Computed values

Q: What does r2SCAN+rVV10 give for a single Co adatom on Cu(111) with In in a quarter of its top layer (remark: the added element's arrangement is assumed)?
A: The energy change for site exchange with a surface atom is -0.162 eV.